First-principles data

O interstitial at the asymmetric Σ75 (3 4̄ 0)/(2 1̄1 10) grain boundary in fcc Cu (misorientation 52.2°), ML-potential energy ranking 13 of 96 (1 = lowest energy), solute loading 1.04 atoms per nm² by r2SCAN (remark: not checked against measurements; may depend on the cell's size) => E_seg relative to the most stable site in bulk Cu (negative if bound) -1.06 eV